Simulation summary

At the RPBE//rev-vdW-DF2 level, CH<sub>2</sub>C(O)CHC(CH)O(ads) on Rh(211) (remark: the same calculation in rev-vdW-DF2 missed its lab check) shows a formation energy relative to CH<sub>4</sub>(g), H<sub>2</sub>O(g) and H<sub>2</sub>(g) of 7.46 eV.
At the PBEsol + defect scattering theory level, Si vacancy in NbSi2 in P6222 (remark: not checked against measurements) shows an orientationally averaged specific residual resistivity (dilute limit) of 48.3 μΩ cm per at.%.
At the LAK on r2SCAN geometries level, 3C-SiC:Ga (F-43m, [Ga] = 1.5×10²¹ cm⁻³, 3.12% of C sites) (periodic array of neutral dopants, at the undoped r2SCAN lattice, no spin-orbit coupling) (remark: not checked against measurements; one dopant per cell can't show mixed charge states) shows a ratio of free-carrier concentration in the host bands to dopant concentration of 0.00.
According to transition-state theory on RPBE with r2SCAN+rVV10's prefactor, a single Mo adatom at an In-substituted close-packed step of Mo(110), with every second edge atom replaced by In (remark: the same calculation in r2SCAN+rVV10 missed its lab check on barriers; the adatom is metastable, as it's lower once it enters or rearranges the surface; the added element's arrangement is assumed) has a step-edge diffusion hop rate per path along the lower side of the step at 25 °C of 0.036 s⁻¹, a step-edge diffusion hop rate per path along the lower side of the step at 100 °C of 21 s⁻¹, a step-edge diffusion hop rate per path along the lower side of the step at 250 °C of 29000 s⁻¹ and a step-edge diffusion hop rate per path along the lower side of the step at 400 °C of 1.6e+06 s⁻¹.
At the harmonic transition-state theory on r2SCAN+rVV10//rev-vdW-DF2 level, H<sub>2</sub>O* + Cl* → HCl* + OH* on the Si-terminated (10-11) surface of hexagonal MoSi<sub>2</sub> (remark: the same calculation in rev-vdW-DF2 missed its lab check on barriers) shows a base-10 logarithm of the per-site forward rate constant in s⁻¹ at 200 °C and unit coverages of 7.9, a base-10 logarithm of the per-site forward rate constant in s⁻¹ at 300 °C and unit coverages of 8.7, a base-10 logarithm of the per-site forward rate constant in s⁻¹ at 400 °C and unit coverages of 9.2 and a log10 of the reverse rate constant in s⁻¹ at 300 °C, per site at unit coverages of 10.2.
According to r2SCAN+rVV10, Ba-substituted perovskite SrTiO<sub>3</sub> (3 Ba on Sr sites per 8 formula units) (one quasi-random cell, stress-free, space group Cm, pseudocubic axes a ≤ b ≤ c) (remark: not checked against measurements; the cell is polar, so this may be a frozen ferroelectric's response; omits the quantum motion that keeps real SrTiO3 non-polar; includes local shifts around the defects) has an ionic polarization calculated from formal charges of 16.3 μC/cm2.
According to RPBE//rev-vdW-DF2, the dissociation of adsorbed CH3C(N)(O)N into adsorbed CH3C(O)N and N on Cu(111) has an energy barrier for the surface reaction from the adsorbed initial state of 0.04 eV.
At the optB88-vdW//r2SCAN+rVV10 level, the reaction Ru(dmbd)(CO)2* + H2 → Ru(dmbd)(CO)(H2)* + CO on β-Si3N4(0001) with 6.0 OH and 6.0 NH per nm², carrying the product of Ru(dmbd)(CO)3 → Ru(dmbd)(CO)2* + CO (1.50 nm² cell) (remark: not checked against measurements; the reference surface relaxed to a lower form; the slab has a lower form) shows a transition-state energy relative to the separated reactants of 1.59 eV, a largest step barrier relative to a minimum on the path of 1.64 eV, an E(adsorbed products) − E(separated reactants) of 1.38 eV, a ΔE, separated reactants → separated products of 1.47 eV and a byproduct desorption energy, E<sub>des</sub> of 0.09 eV.
According to rev-vdW-DF2//r2SCAN+rVV10, the reaction Cl* + H* → HCl(g) (recombinative desorption) at facing atoms of two dimer rows (Si-Cl and Ge-H) on otherwise clean Si(001)-(2×1) surface (2.36 nm² cell) (remark: r2SCAN+rVV10 missed its lab check on barriers; a state with two lone dangling bonds may have a lower, spin-polarized form) has an activation barrier of 1.48 eV, a reverse barrier from the adsorbed products of 0.07 eV and an E<sub>a</sub>,overall incl. desorption (largest energy increase from any state to a later one) of 1.77 eV.
According to r²SCAN, the Σ3 (110) twist grain boundary in diamond-cubic Ge (remark: from thin grains and few k-points, so it can be tenths of an eV off) has a highest occupied level minus bulk valence band maximum of -0.08 eV and a lowest unoccupied level measured from the bulk CBM of -0.08 eV.
According to RPBE on r2SCAN geometries, Cu substituted at the Ni position in non-crystalline Ni<sub>55</sub>W<sub>45</sub> (mean over sites) (remark: not checked against measurements; a learned potential made the glass; only 1 site gave a value; sites were chosen for an easy hop of the host's atom) has an E<sub>bind</sub> to an adjacent Ni vacancy (> 0 for attraction) of -0.15 eV and an energy barrier for hopping into an adjacent Ni vacancy of 1.67 eV.
According to r²SCAN, orthorhombic SrPdGa<sub>3</sub> in Cmcm, no. 63 (r2SCAN structure, axes c < a < b) has a ballistic-limit conductance per cross-sectional area, current crossing the (111) plane of 0.369 ×10¹⁵ S/m².
At the r²SCAN level, an O atom (bonded to 2 In, 1 Ga and 1 Zn at 1.86 to 2.26 Å) in amorphous mixed oxide of indium, gallium and zinc in the atomic proportions 1:2:1 (defect-free, quenched sample 1) (remark: such values missed their lab check; a learned potential made the glass) shows a ¹⁷O quadrupole coupling constant (C_Q) of -1.71 MHz and an EFG tensor asymmetry of 0.88.
At the optB88-vdW//rev-vdW-DF2 level, cyclo[CH2CH2CHCHCH] adsorbed on Si-terminated TiSi(210) (axes b < c < a) (remark: the same calculation in rev-vdW-DF2 missed its lab check) shows an E<sub>form</sub> using CH<sub>4</sub> gas and H<sub>2</sub> gas as references of 4.60 eV.
At the rev-vdW-DF2 level, Ti(CH<sub>2</sub>)(CH<sub>3</sub>)(ads) on Si-terminated TiSi<sub>2</sub>(111), C54 phase (remark: this method missed its lab check) shows a formation energy w.r.t. Ti(s) + CH<sub>4</sub>(g) + H<sub>2</sub>(g) of 0.77 eV.
According to ωB97M-V//PBE0-D3(BJ), the gas-phase reaction Se(vinyl)Cl → SeCl + vinyl (remark: not checked against measurements) has a bond strength as the dissociation enthalpy at T = 298 K of 295.6 kJ/mol, a G(products) − G(reactants) at 298 K and 1 bar of 248 kJ/mol, a G(products) − G(reactants) at 500 K and 1 bar of 215 kJ/mol and a G(products) − G(reactants) at 700 K and 1 bar of 182 kJ/mol.
According to r2SCAN+rVV10, the clean MgO(100) surface with an adsorbed Pt_5 cluster (lowest form found, unreacted with the surface) (remark: this method missed its lab check) has a −E<sub>form</sub> per atom of the adsorbed cluster, relative to isolated adatoms (positive = stable) of 1.39 eV, an E<sub>detach</sub> (one atom to an isolated adatom) of 2.04 eV, an excess energy per atom relative to the bulk metal of 2.00 eV, an E<sub>bind</sub> per atom, free-atom reference (positive = stable) of 4.11 eV and an E_3 + E_2 − E<sub>N</sub> (adsorbed clusters, N the total number of atoms) of 3.11 eV.
According to r²SCAN, an O atom (of a hydroxyl; neighbours Zn at 1.98 Å (which has 4 O), In at 2.06 Å (5 O); H at 0.985 Å; 0.99 Å from the defect) at interstitial H (charge +1; as a hydroxyl; nearest metals Zn at 2.3 Å, Ga at 2.5 Å, Zn at 2.5 Å, In at 2.6 Å and Zn at 2.9 Å) in amorphous mixed oxide of indium, gallium and zinc in the atomic proportions 1:1:4 (remark: not checked against measurements; a learned potential made the glass; includes a lasting rearrangement of the glass; without the cell's charged background, about 0.2 eV higher per unit of positive charge; with the core hole its sign may differ) has an initial-state ΔBE(O 1s) vs. the O mean in the defect-free film of 0.49 eV and an initial-state ΔBE(O 1s) vs. the same atom without the defect of 0.70 eV.
According to RPBE on rescaled rev-vdW-DF2 geometries, bromine substituted for one silicon atom 2.6 Å beneath the silicon-terminated (011) surface of RhSi with the MnP-type structure (axes b < a < c) (remark: the same calculation in rev-vdW-DF2 missed its lab check on pure metals) has an incorporation energy of Br in place of Si (Br supplied by gaseous HBr minus ½ H<sub>2</sub>, displaced atom going to crystalline Si) of 4.39 eV.
At the LAK on r2SCAN geometries level, an O atom (bonded to 2 Ga and 1 Zn; 2.84 Å from the defect) at an O vacancy (charge 0; the missing O was bonded to 3 Ga; nearest metals Ga at 1.6 Å, Ga at 1.6 Å, Ga at 2.3 Å, Ga at 3.3 Å and Ga at 3.7 Å) in amorphous Ga-Zn-O with Ga:Zn = 5:1 (remark: such values missed their lab check; a learned potential made the glass) shows a ¹⁷O quadrupole coupling constant (C_Q) of 5.33 MHz.
At the r2SCAN ΔSCF level, titanium incorporated on the gallium sublattice in GaAs (charge +1, atom: Ga with 4 As at 2.45 to 2.49 Å, 4.0 Å from the defect) (remark: such values missed their lab check, which had only other elements; one k-point can split like atoms by about 0.3 eV) shows a Ga 2p core-level shift relative to the perfect crystal of 0.25 eV, an initial-state contribution to the Ga 2p core-level shift relative to the perfect crystal of 0.27 eV and a final-state relaxation contribution to the Ga 2p BE shift from the perfect-lattice value of -0.02 eV.
At the r2SCAN+rVV10 level, Pca2₁ Hf<sub>0.5</sub>Zr<sub>0.5</sub>O<sub>2</sub> with 12.5% Er on cation sites, compensated by vacancies on 3.12% of O sites (stress-free, one quasi-random Hf14Zr14Er4O62 cell, uniform polarization reversal with oxygen crossing the cation planes, through Pbcm) (remark: this method missed its lab check; real films switch at far lower fields) shows a forward intrinsic coercive field (maximum-slope estimate from the switching path) of 21.4 MV/cm and an intrinsic switching field from the maximum slope of the energy path, backward of 29.3 MV/cm.
According to r²SCAN, an O atom (bonded to 3 In at 2.03 to 2.13 Å) in amorphous InGaZnO4 of low density (4.75 g/cm³) (defect-free, quenched sample 2) (remark: such values missed their lab check; a learned potential made the glass) has a ¹⁷O quadrupole coupling constant (C_Q) of 5.89 MHz and an EFG tensor asymmetry of 0.22.
At the r2SCAN+rVV10 level, a short-circuited SrRuO<sub>3</sub>/PbTiO<sub>3</sub>/SrRuO<sub>3</sub> (001) capacitor with a tetragonal P4mm film and SrO-terminated electrodes (17 cation planes thick, ending in TiO2, cubic perovskite SrRuO3 strained to fit the film, abrupt single-domain model, with Sn in place of all the outermost cations at its top interface, polarized toward the top interface, at the interface that the polarization points away from) (remark: not checked against measurements) shows a 2D density of Ti(film)···Sr(electrode) close contacts of 26.6 per nm², a shortest contact distance between film Ti and electrode Sr atoms of 3.35 angstrom, an average length of interfacial contacts between Ti atoms of the film and Sr atoms of the electrode of 3.35 angstrom, a 2D density of Pb(film)···Sr(electrode) close contacts of 6.6 per nm², a shortest contact distance between film Pb and electrode Sr atoms of 3.96 angstrom and an average length of interfacial contacts between Pb atoms of the film and Sr atoms of the electrode of 3.96 angstrom.